First-principles data

Formula	Space group	Functional	DOS near EF (about ±0.4 eV) [states/eV per atom]
Ga4PAsSb2	P1	WC	0.045